Computed values

Compound; Case; Method; Remark; Result
amorphous SiO₂ with 4.1 OH groups/nm²; "C atom (in a molecule with no bond to the surface; bonded to 3 H and C; C-C 1.52 Å; one of 2 alike) of intact adsorbed Zr(NEtMe)4, coverage 0.69 per nm²"; r2SCAN on r2SCAN+rVV10 geometries; "one small patch, and a learned potential made the glass; the surface is metastable, as it has a lower form; at best metastable, as a reacted form is lower"; "ground-state QTAIM charge of C -0.04 e; net Bader charge of the core-ionized carbon atom, core-hole charge included -1.10 e; Bader electrons gained by the adsorbate upon core-hole creation (overestimates the charge transfer) 0.05"
(2×2)-O/Ru(0001) (0.25 ML, hcp hollow); C atom (bonded to H, 2 C and Mg, and to Ru of the surface) of intact adsorbed MgCp2, coverage 0.99 per nm²; r2SCAN on r2SCAN+rVV10 geometries; partly dissociated, with a bond stretched by over 18%; "ground-state QTAIM charge of C -0.27 e; net Bader charge of the core-ionized carbon atom, core-hole charge included -1.29 e; Bader electrons gained by the adsorbate upon core-hole creation (overestimates the charge transfer) 0.51"
Mo(110) (clean surface); "C atom (in C5O5W; bonded to O and W; one of 2 alike) of the adsorbed product of the step W(CO)6 → W(CO)5* + CO*, coverage 0.89 per nm²"; r2SCAN on r2SCAN+rVV10 geometries; the product may have lower forms; "ground-state QTAIM charge of C 0.88 e; net Bader charge of the core-ionized carbon atom, core-hole charge included 0.22 e; Bader electrons gained by the adsorbate upon core-hole creation (overestimates the charge transfer) 0.96"
fully H-covered Si(111) (one terminal H per top Si); "C atom (in C5H3F6O2; bonded to 3 F and C; one of 2 alike) of reacted hexafluoroacetylacetone (enol) (turned into C5H3F6O2 (with H from the slab, on Si)), coverage 0.87 per nm²"; r2SCAN on r2SCAN+rVV10 geometries; "other products may be lower; less sure, as electrons probably drifted into a level that the hole pulls down"; "net Bader charge of the core-ionized carbon atom, core-hole charge included 0.85 e; Bader electrons gained by the adsorbate upon core-hole creation (overestimates the charge transfer) 0.08"
amorphous Al₂O₃ with 7.2 OH groups/nm²; "C atom (in C2H5Zn; bonded to 3 H and C) of reacted ZnEt2 (split into C2H5Zn (on O) and C2H5 (on Al)), coverage 0.45 per nm²"; r2SCAN on r2SCAN+rVV10 geometries; "one small patch, and a learned potential made the glass; the surface is metastable, as it has a lower form; other products may be lower"; "ground-state QTAIM charge of C 0.02 e; net Bader charge of the core-ionized carbon atom, core-hole charge included -1.08 e; Bader electrons gained by the adsorbate upon core-hole creation (overestimates the charge transfer) 0.12"